{"formula": "AlW₃", "sg": "Pm-3n, cubic", "case": "on the lattice of V3Al", "xc": "rVV10", "electronic density of states near the Fermi level (within about 0.2 eV) [states/eV per atom]": 0.364}
{"formula": "TaSTe", "sg": "P-6m2, hexagonal", "xc": "LDA (VWN)", "electronic density of states near the Fermi level (within about 0.2 eV) [states/eV per atom]": 1.108}
{"formula": "Mo₂NbS₃Se₃", "sg": "P3m1, trigonal", "case": "+0.75% biaxial strain in the (0001) plane", "xc": "PBE+D3(BJ)", "electronic density of states near the Fermi level (within about 0.2 eV) [states/eV per atom]": 0.288}
{"formula": "MoTaN₂", "sg": "P-6m2, hexagonal", "xc": "DFT (LDA)", "electronic density of states near the Fermi level (within about 0.2 eV) [states/eV per atom]": 0.375}
{"formula": "MoHfTi₂C₄", "sg": "P2/m, monoclinic", "case": "+2.4% uniaxial strain along [001]", "xc": "DFT-PBE", "electronic density of states near the Fermi level (within about 0.2 eV) [states/eV per atom]": 0.396, "E(ε) − E(0) [meV/atom]": 8.726, "uniaxial normal stress (compression negative) [GPa]": 10.58}
{"formula": "YCrGe2", "sg": "Cmcm", "xc": "DFT-PBEsol", "electronic density of states near the Fermi level (within about 0.2 eV) [states/eV per atom]": 0.655, "spin polarisation in the vicinity of the Fermi level [%]": -4.21, "maximum spin magnetic moment on a single atom [μ_B]": 2.315}
{"formula": "ordered Zr₀.₅Ti₀.₅", "sg": "Pm-3m, cubic", "case": "at 10 GPa", "xc": "DFT-PBEsol", "electronic density of states near the Fermi level (within about 0.2 eV) [states/eV per atom]": 1.825, "average band velocity magnitude at EF [10⁵ m/s]": 3.501}
{"formula": "ordered Ta₀.₂Nb₀.₈N", "sg": "Cm, monoclinic", "case": "+3% biaxial strain in the (001) plane, other dimensions held", "xc": "DFT-r2SCAN", "electronic density of states near the Fermi level (within about 0.2 eV) [states/eV per atom]": 0.056, "E(ε) − E(0) [meV/atom]": 46.59, "average in-plane stress (tensile positive) [GPa]": 21.61}
{"formula": "ordered NaMg₀.₅Cd₀.₅", "sg": "P6₃/mmc, hexagonal", "case": "+4.5% uniaxial strain along [1-100], other dimensions held", "xc": "DFT-r2SCAN", "electronic density of states near the Fermi level (within about 0.2 eV) [states/eV per atom]": 0.481}
{"formula": "WTi", "sg": "Cmmm, orthorhombic", "xc": "DFT-PBE", "electronic density of states near the Fermi level (within about 0.2 eV) [states/eV per atom]": 1.402, "average band velocity magnitude at EF [10⁵ m/s]": 3.964, "structural energy difference relative to the P4/mmm form [meV/atom]": -160.0}
{"formula": "Ni₂PbO₃", "sg": "Cmmm, orthorhombic", "xc": "DFT-r2SCAN", "electronic density of states near the Fermi level (within about 0.2 eV) [states/eV per atom]": 0.387, "spin polarisation in the vicinity of the Fermi level [%]": -32.91, "maximum spin magnetic moment on a single atom [μ_B]": 0.582}
{"formula": "trigonal dititanium carbide", "sg": "R-3m, rhombohedral", "xc": "SCAN", "electronic density of states near the Fermi level (within about 0.2 eV) [states/eV per atom]": 0.610, "average band velocity magnitude at EF [10⁵ m/s]": 3.059}
{"formula": "LuRu3B2", "sg": "P6/mmm", "case": "+3% biaxial strain in the (0001) plane", "xc": "DFT (LDA)", "electronic density of states near the Fermi level (within about 0.2 eV) [states/eV per atom]": 0.670}
{"formula": "TaTi3Si4", "sg": "Pm", "xc": "WC", "electronic density of states near the Fermi level (within about 0.2 eV) [states/eV per atom]": 0.479}
{"formula": "CoLa₂SiO₆", "sg": "P4/mmm, tetragonal", "xc": "WC", "electronic density of states near the Fermi level (within about 0.2 eV) [states/eV per atom]": 0.264, "spin polarisation in the vicinity of the Fermi level [%]": -68.84, "maximum spin magnetic moment on a single atom [μ_B]": 1.487}
{"formula": "ZrSi₄C₂Ge₃", "sg": "R3m, rhombohedral", "xc": "rev-vdW-DF2", "electronic density of states near the Fermi level (within about 0.2 eV) [states/eV per atom]": 0.414}
{"formula": "Fe₂BiTiO₆", "sg": "R3, rhombohedral", "xc": "PW91", "electronic density of states near the Fermi level (within about 0.2 eV) [states/eV per atom]": 0.730, "spin polarisation in the vicinity of the Fermi level [%]": 19.86, "maximum spin magnetic moment on a single atom [μ_B]": 3.481}
{"formula": "B2 RhTi", "xc": "optB88-vdW", "electronic density of states near the Fermi level (within about 0.2 eV) [states/eV per atom]": 1.563}
{"formula": "R8 Ge", "sg": "R-3", "case": "at 2.5 GPa", "xc": "optB88-vdW", "electronic density of states near the Fermi level (within about 0.2 eV) [states/eV per atom]": 0.129}
{"formula": "PbGe", "sg": "F-43m, cubic", "case": "on the lattice of SnGe", "xc": "DFT-PBE", "electronic density of states near the Fermi level (within about 0.2 eV) [states/eV per atom]": 0.137}
{"formula": "NiCo₂Fe₃", "sg": "P4/mmm, tetragonal", "case": "+1% uniaxial strain along [001]", "xc": "DFT-PBE", "remark": "doubtful: the average over energy may be far from the value at the Fermi level itself, and can even change the other way", "electronic density of states near the Fermi level (within about 0.2 eV) [states/eV per atom]": 1.010, "spin polarisation in the vicinity of the Fermi level [%]": -73.69}
{"formula": "Fe2CoNi", "sg": "Cm", "case": "at 10 GPa", "xc": "DFT-PBE", "electronic density of states near the Fermi level (within about 0.2 eV) [states/eV per atom]": 0.916, "average band velocity magnitude at EF [10⁵ m/s]": 2.608, "spin polarisation in the vicinity of the Fermi level [%]": -52.05, "maximum spin magnetic moment on a single atom [μ_B]": 2.512}
{"formula": "Y₂MgGe₂", "sg": "P4/mbm, tetragonal", "xc": "DFT-PBE", "electronic density of states near the Fermi level (within about 0.2 eV) [states/eV per atom]": 0.285}
{"formula": "Ni₅PtFeMn", "sg": "Pmmm, orthorhombic", "xc": "DFT-PBE", "electronic density of states near the Fermi level (within about 0.2 eV) [states/eV per atom]": 0.689, "spin polarisation in the vicinity of the Fermi level [%]": -41.87, "maximum spin magnetic moment on a single atom [μ_B]": 3.382}
{"formula": "Ti₂NbZrSi₄", "sg": "Pmm2, orthorhombic", "case": "at 2.5 GPa", "xc": "DFT-PBEsol", "electronic density of states near the Fermi level (within about 0.2 eV) [states/eV per atom]": 0.539}
{"formula": "ZrMoN2", "sg": "P-6m2", "case": "+2% biaxial strain in the (0001) plane", "xc": "DFT-PBEsol", "electronic density of states near the Fermi level (within about 0.2 eV) [states/eV per atom]": 0.268, "average band velocity magnitude at EF [10⁵ m/s]": 2.296, "E(ε) − E(0) [meV/atom]": 15.08, "average in-plane stress (tensile positive) [GPa]": 11.24}
{"formula": "Sc₂HgNaTe₄", "sg": "P4/mmm, tetragonal", "xc": "DFT-r2SCAN", "electronic density of states near the Fermi level (within about 0.2 eV) [states/eV per atom]": 0.299}
{"formula": "CuTi", "sg": "P-6m2, hexagonal", "xc": "DFT-PBE", "electronic density of states near the Fermi level (within about 0.2 eV) [states/eV per atom]": 1.170, "average band velocity magnitude at EF [10⁵ m/s]": 2.693, "c11 [GPa]": 111.7, "c12 [GPa]": 144.1, "c13 [GPa]": 73.38, "c33 [GPa]": 232.4}
{"formula": "PbGe₃", "sg": "C2/m, monoclinic", "case": "on the lattice of SnGe3", "xc": "DFT (LDA)", "electronic density of states near the Fermi level (within about 0.2 eV) [states/eV per atom]": 0.118}
{"formula": "orthorhombic platinum monosilicide", "xc": "DFT-PBE", "electronic density of states near the Fermi level (within about 0.2 eV) [states/eV per atom]": 0.235}
{"formula": "GaBiPAs", "sg": "Pmm2, orthorhombic", "xc": "DFT-PBEsol", "electronic density of states near the Fermi level (within about 0.2 eV) [states/eV per atom]": 0.293, "average band velocity magnitude at EF [10⁵ m/s]": 5.244}
{"formula": "WGeSi", "sg": "I4mm, tetragonal", "case": "-1% biaxial strain in the (001) plane", "xc": "DFT-PBE", "electronic density of states near the Fermi level (within about 0.2 eV) [states/eV per atom]": 0.190, "average band velocity magnitude at EF [10⁵ m/s]": 4.838, "E(ε) − E(0) [meV/atom]": 4.348, "average in-plane stress (tensile positive) [GPa]": -4.663}